We ran r2SCAN on r2SCAN+rVV10 geometries on a surface N atom (bonded to 2 Si, and to B of the adsorbate; 0.3 Å below the adsorbate-free surface's top heavy atom) beside reacted BCl3 (split into BCl2 (on N and Si) and Cl (on Si)) on bare (0001) face of beta-Si3N4 (adsorbed at an areal density of 0.67/nm²) (remark: the surface is metastable, as it has a lower form; other products may be lower) and found that its ground-state partial charge on N from Bader analysis is -2.29 e and its Bader charge on core-ionised N, counting the hole's positive charge is -1.73 e.